DFT results

formula & system & functional & remark & result \\
\hline
initially clean RuAl(110) after adsorption of 8.0 F atoms per nm² & reaction F(g) → F(surface), cell area 1.00 nm² & RPBE//r²SCAN+rVV10 & r2SCAN+rVV10 missed its lab check; a rebuilt layer, which a real surface needn't reach; r2SCAN+rVV10's magnetism here may be an artefact & coverage-averaged reaction energy, 0 → this coverage -4.68 eV \\
amorphous indium zinc oxide with an atomic In:Zn ratio of 1:1 & Zn atom (bonded to 4 O; 2.24 Å from the defect) at interstitial H (charge +1; as a hydroxyl; nearest metals Zn at 2.2 Å, Zn at 2.4 Å, Zn at 2.5 Å, In at 2.6 Å and In at 2.7 Å) & HSE06 on r²SCAN geometries & such values missed their lab check; a learned potential made the glass; includes a lasting rearrangement of the glass & ⁶⁷Zn NQCC (C_Q) 18.6 MHz \\
monoclinic (P21/c) ZrO2 with Sn on 25% of the cation sites & stress-free, one quasi-random Zr24Sn8O64 cell & HSE06 & not checked against measurements & calculated band gap (counting any defect levels) 5.09 eV \\
otherwise Cl-covered Si(001)-2×1 & reaction SbCl3(g) → SbCl2* + Cl* (dissociative adsorption) at the two atoms of one dimer (bare Si and bare Si), 2.36 nm² cell & r²SCAN+rVV10 & this method missed its lab check on barriers; no saddle was found; the barrier from the intact adsorbed state is unknown & barrier height with respect to the start of the path 0.00 eV \\
the aqueous cleavage of the Ga-N bond of Ga(OH)2(H2O)-NH2 (a cluster model of GaN) by HBr & 3 further explicit waters, etchant at 1 mol/L, its parts already together, a path on which the metal first binds the new group & ωB97M-V/C-PCM//B3LYP-D4 & this method missed its lab check; the change with temperature is unreliable; the metal has fewer neighbors than in many solids, so may react far more easily than its film; the metal may hold too few waters; ωB97M-V's barriers on metals are below measured ones & log10 of the pseudo-first-order Eyring rate constant per bond in s⁻¹ at 80 °C and 1 mol/L preassociated etchant 7.8 \\
pristine W(110) & F atom (bonded to 3 W of the surface; one of 2 alike) of reacted NF3 (split into N (on W) and 3 × F (on W)), at a coverage of 0.88/nm² & r²SCAN ΔSCF on r²SCAN+rVV10 geometries & its lab check passed, but had no case like this; other products may be lower & binding energy of the F 1s photoemission line (zero at the Fermi level, calibrated using one measured line) 685.02 eV \\
InEt3 adsorbed on amorphous InGaZnO4 with 6.9 OH per nm² & coverage 0.86 per nm², intact & r²SCAN+rVV10 & one small patch, and a learned potential made the glass; the surface is metastable, as it has a lower form & energy cost of deforming the surface to its adsorbed geometry 0.12 eV; E$_{def}$(adsorbate) 0.12 eV; adsorbate-surface interaction energy E$_{int}$ at the adsorbed geometry -1.79 eV; E$_{ads}$,nl (nonlocal dispersion part of the adsorption energy) -0.55 eV \\
β-Si$_{3}$N$_{4}$(0001) surface with 6.0 NH$_{2}$ and 6.0 NH groups per nm² & Si atom (in SiH3; bonded to 3 H, and to N of the surface) of the adsorbed product of the step N-H* + Si2H6 → N-SiH3* + SiH4, at a coverage of 0.67/nm² & r²SCAN ΔSCF on r²SCAN+rVV10 geometries & its lab check passed, but had no case like this; the product may have lower forms & Si 2p3/2 core-level binding energy (CLBE, from the surface's pre-adsorption vacuum level, aligned to one measured peak) 105.19 eV; XPS chemical shift of Si 2p3/2 from the substrate component 0.52 eV; initial-state contribution to the Si 2p3/2 core-level shift relative to the substrate peak -0.06 eV; screening component of the substrate-referenced silicon 2p3/2 binding-energy shift 0.58 eV \\
glassy SiO$_{2}$ & one Xe atom, min.-energy site, 1 cell, d(center–nearest atom) = 3.54 Å in pristine glass, min. contact d(Xe···O) = 3.58 Å & rev-vdW-DF2 on r²SCAN+rVV10 geometries & not checked against measurements; a learned potential made the glass & solution energy E$_{sol}$ (gas-phase reference, negative = bound) -0.43 eV \\
amorphous indium zinc oxide (2:1 In:Zn) with one O replaced by N & at an O site with original In–O bond lengths of 2.07, 2.15, 2.23 and 2.52 Å & HSE06 (relaxed in HSE06) & a learned potential made the glass; not checked against measurements, and a related check on crystals missed; one site in one model & effective two-electron correlation energy (U_eff) -0.54 eV \\
a-HfO$_{2}$ (6.7 OH/nm²) & reaction [C6H6N]* + Ru(tmm)(CO)3 → [C6H6N]Ru(tmm)(CO)2* + CO (Ru(tmm)(CO)3 = tricarbonyl(trimethylenemethane)ruthenium) at a full inhibitor layer of aniline (bound by aniline + OH* → C6H6N* + H2O; 4.2 per nm²), cell footprint 1.19 nm², gas pressure set to 10 Pa & transition-state theory on ωB97M-V//r²SCAN+rVV10 & not checked against measurements; from a constrained structure, not a true saddle; one patch of a glass that a learned potential made; the final products' energy is unknown; with estimated vibrations & log10(net TOF / s⁻¹) at 150 °C, without competing reactions -45.2; log10(net TOF / s⁻¹) at 250 °C, without competing reactions -36.6; log10(net TOF / s⁻¹) at 350 °C, without competing reactions -30.8 \\
gas-phase dissociative ionization e⁻ + NMe3 → NMe2⁺ + CH3 + 2 e⁻ & parent molecule: trimethylamine & ωB97M-V//ωB97X-D3(BJ) & a ground state's spin is unsure; the ion is taken intact, though it has a lower isomer & thermochemical onset at 0 K 12.10 eV \\
pristine Rh(111) & C atom (in CH3; bonded to 3 H, and to 2 Rh of the surface; one of 2 alike) of reacted SiMe3(NHSiMe3) (split into C4H13NSi2 (on Rh) and 2 × CH3 (on Rh)), at a coverage of 1.01/nm² & PBEsol ΔSCF on r²SCAN+rVV10 geometries & its lab check passed, but had no case like this; other products may be lower & binding energy of the C 1s photoemission line (zero at the Fermi level, calibrated using one measured line) 284.07 eV \\
amorphous gallium zinc oxide with an atomic Ga:Zn ratio of 1:1 & O atom (neighbours Ga at 1.89 Å (which has 4 O), Zn at 1.96 Å (3 O), Zn at 1.99 Å (4 O), Zn at 2.31 Å (4 O); 3.2 Å from the defect) at an O vacancy (charge +1; the missing O was bonded to 2 Ga and 1 Zn; nearest metals Zn at 1.9 Å, Ga at 2.1 Å, Ga at 2.3 Å, Ga at 3.2 Å and Zn at 3.2 Å) & LAK on r²SCAN geometries & not checked against measurements; a learned potential made the glass; it may ionize in a larger cell; this form is never the stable one in HSE06 & ¹⁷O Fermi contact term -64.6 MHz; principal ¹⁷O HFCC (smallest in magnitude) -58.7 MHz; principal ¹⁷O HFCC (middle in magnitude) -58.9 MHz; largest-magnitude principal value of the ¹⁷O hyperfine tensor -76.1 MHz \\
bare Mo(110) & MoOCl4 adsorbed on a full inhibitor layer of butylphosphonic acid (bound by BuPO3H2 → PC4H10O3* + ½ H2; 5.9 per nm²), less one molecule per cell,, 1.54 nm² cell, gas at 10 Pa & transition-state theory on rev-vdW-DF2//r²SCAN+rVV10 & not checked against measurements; each molecule is taken to wait as the bound ion; the adsorbed precursor is ionized, so this holds only at about one per cell; the reference layer relaxed to a lower form; with estimated vibrations & log10 of the equilibrium fractional coverage by the intact molecule at 400 °C, ignoring reactions 0.0 \\
surface-fluorinated α-Al$_{2}$O$_{3}$(0001), 10.2 F nm⁻² & reaction Al(C2H5)* + F* + Zn(C2H5)2(g) → Al(C2H5)2* + ZnF(C2H5)(g) at a top Al atom (originally bonded to 3 F and 3 O), on a reconstructed surface, cell area 1.37 nm² & rev-vdW-DF2//r²SCAN+rVV10 & not checked against measurements; a state may be metastable; the starting site has a lower form; the surface has many rebuilt forms, and lower ones may exist & ligand-uptake reaction energy 1.67 eV \\